First-principles data

At the HISS level, a complex of C on the O site and a H interstitial defect (C_O–H_i) in ordered Hf0.5Zr0.5O2 in Pc, No. 7 (at an O site coordinated by 2 Hf and 2 Zr (mean distance 2.19 Å), magnetic moment 1 μB in charge state -2 and 0 μB in charge state -3, metastable configuration in charge state -2) (remark: one charge is never the lowest (negative U); the host also self-traps holes; from an extrapolated curve; such barriers missed their lab check, and real ones can be far lower) shows an E_b,p (classical, CC diagram, q = -3 before capture) of 2.00 eV. According to HISS, a missing O atom (VO) in MgO (M_tot = 0 μ_B at q = +2, M_tot = 1 μ_B at q = +1) (remark: such barriers missed their lab check, and real ones can be far lower) has a classical thermal barrier for electron capture from the 1D configuration-coordinate model, starting charge state +2 of 2.09 eV, an E_b (Marcus), electron capture, q = +2 of 2.00 eV, an E_b,p (classical, CC diagram, q = +1 before capture) of 0.72 eV and a nonradiative hole capture barrier in the Marcus approximation, charge state +1 before capture of 0.66 eV. According to HISS, Os on Cd's site in zinc-blende CdTe in F-43m (net spin 1 μB at charge +1 and 2 μB at charge 0) (remark: the spin is unsure; from an extrapolated curve; such barriers missed their lab check, and real ones can be far lower) has a classical thermal barrier for electron capture from the 1D configuration-coordinate model, starting charge state +1 of 0.42 eV and an E_b,p (classical, CC diagram, q = 0 before capture) of 0.40 eV. At the r²SCAN level, a B interstitial defect (B_i) in cubic diamond (C) (spin state with total moment 0 μB for defect charge +1 and 1 μB for defect charge 0, metastable form of the defect at charge +1) (remark: such barriers missed their lab check, and real ones can be far lower) shows an E_b,p (classical, CC diagram, q = 0 before capture) of 0.80 eV and a nonradiative hole capture barrier in the Marcus approximation, charge state 0 before capture of 0.74 eV. At the DD-r2SCAN level, Sb on the Y site (SbY) in cubic Y2O3 in Ia-3, No. 206 (at the Y site with 6 O neighbors (average distance 2.28 Å), spin moment 1 μB in the +1 charge state and 0 μB in the 0 charge state) (remark: one charge is never the lowest (negative U); the host also self-traps holes; such barriers missed their lab check, and real ones can be far lower) shows an E_b,p (classical, CC diagram, q = 0 before capture) of 0.86 eV and a nonradiative hole capture barrier in the Marcus approximation, charge state 0 before capture of 0.58 eV. At the r²SCAN level, N on the O site (NO) in monoclinic ZrO2 (at the O site with 3 Zr neighbors (average distance 2.09 Å), spin moment 0 μB in the +5 charge state and 1 μB in the +4 charge state) (remark: it has rearranged away from the named sites; a lower electronic state was found; the host also self-traps holes; such barriers missed their lab check, and real ones can be far lower) shows an E_b,p (classical, CC diagram, q = +4 before capture) of 0.25 eV and a nonradiative hole capture barrier in the Marcus approximation, charge state +4 before capture of 0.23 eV. According to HISS, a complex of P on the N site and the Ga self-interstitial (P_N–Ga_i) in GaN (spin state with total moment 0 μB for defect charge +3 and 1 μB for defect charge +2, metastable form of the defect at charge +2) (remark: one charge is never the lowest (negative U); from an extrapolated curve; such barriers missed their lab check, and real ones can be far lower) has a classical thermal barrier for electron capture from the 1D configuration-coordinate model, starting charge state +3 of 0.23 eV. According to r²SCAN, P on O's site in β-Ga2O3 in C2/m (on the O site with 4 Ga neighbours at a mean 2.01 Å, net spin 0 μB at charge +5 and 1 μB at charge +4) (remark: it has rearranged away from the named sites; the same atoms are lower as another defect; one charge is never the lowest (negative U); an unsure charge correction; from an extrapolated curve; such barriers missed their lab check, and real ones can be far lower) has a classical thermal barrier for electron capture from the 1D configuration-coordinate model, starting charge state +5 of 0.06 eV and an E_b (Marcus), electron capture, q = +5 of 0.07 eV. At the DD-r2SCAN level, Li on the Be site (LiBe) in wurtzite BeO in P63mc, No. 186 (M_tot = 2 μ_B at q = +1, M_tot = 1 μ_B at q = 0) (remark: from an extrapolated curve; such barriers missed their lab check, and real ones can be far lower) shows an E_b,p (classical, CC diagram, q = 0 before capture) of 0.01 eV and a nonradiative hole capture barrier in the Marcus approximation, charge state 0 before capture of 0.01 eV. At the HSE level, a complex of Ga on the Al site and a H interstitial defect (Ga_Al–H_i) in alpha-Al2O3 (spin state with total moment 0 μB for defect charge +1 and 1 μB for defect charge 0, metastable form of the defect at charge +1) (remark: one charge is never the lowest (negative U); the carrier changes its orbital on the way; one vibration describes it poorly; from an extrapolated curve; such barriers missed their lab check, and real ones can be far lower) shows a classical thermal barrier for electron capture from the 1D configuration-coordinate model, starting charge state +1 of 0.42 eV and an E_b (Marcus), electron capture, q = +1 of 0.26 eV. At the HSE level, Ru on the Zn site (RuZn) in ZnO (M_tot = 5 μ_B at q = +1, M_tot = 4 μ_B at q = 0) (remark: such barriers missed their lab check, and real ones can be far lower) shows a classical thermal barrier for electron capture from the 1D configuration-coordinate model, starting charge state +1 of 0.08 eV, an E_b (Marcus), electron capture, q = +1 of 0.08 eV, an E_b,p (classical, CC diagram, q = 0 before capture) of 0.59 eV and a nonradiative hole capture barrier in the Marcus approximation, charge state 0 before capture of 0.58 eV. According to HISS, a complex of Hf on the In site and a F interstitial defect (Hf_In–F_i) in monoclinic InGaZnO4 in P2/m, No. 10 (ordered cation arrangement, at the In site with 6 O nearest neighbours, mean distance 2.19 Å, net magnetization 0 μB in charge state +2 and 1 μB in charge state +1) (remark: the same atoms are lower as another defect; a lower electronic state was found; such barriers missed their lab check, and real ones can be far lower) has an E_b,p (classical, CC diagram, q = +1 before capture) of 0.60 eV. According to HSE, O on the N site (ON) in AlN (M_tot = 1 μ_B at q = 0, M_tot = 0 μ_B at q = -1) (remark: one charge is never the lowest (negative U); one vibration describes it poorly; such barriers missed their lab check, and real ones can be far lower) has a classical thermal barrier for electron capture from the 1D configuration-coordinate model, starting charge state 0 of 0.19 eV, an E_b (Marcus), electron capture, q = 0 of 0.10 eV and a nonradiative hole capture barrier in the Marcus approximation, charge state -1 before capture of 2.24 eV. According to HSE, O on Sb's site in zinc-blende GaSb in F-43m (net spin 0 μB at charge +1 and 1 μB at charge 0) (remark: one charge is never the lowest (negative U); one vibration describes it poorly; such barriers missed their lab check, and real ones can be far lower) has a classical thermal barrier for electron capture from the 1D configuration-coordinate model, starting charge state +1 of 0.06 eV. According to HSE, Pt on the Ti site (PtTi) in tetragonal SrTiO3 in I4/mcm, No. 140 (M_tot = 0 μ_B at q = 0, M_tot = 1 μ_B at q = -1) (remark: depends on the cell's size; may include a distortion of the host itself; from an extrapolated curve; such barriers missed their lab check, and real ones can be far lower) has a classical thermal barrier for electron capture from the 1D configuration-coordinate model, starting charge state 0 of 0.31 eV, an E_b (Marcus), electron capture, q = 0 of 0.30 eV and a nonradiative hole capture barrier in the Marcus approximation, charge state -1 before capture of 0.65 eV. According to r²SCAN, B on C's site next to a vacancy of C in 4H-SiC in P63mc (on the quasi-cubic site of C and the quasi-cubic site of C, net spin 1 μB at charge 0 and 0 μB at charge -1) (remark: from an extrapolated curve; such barriers missed their lab check, and real ones can be far lower) has an E_b,p (classical, CC diagram, q = -1 before capture) of 0.81 eV.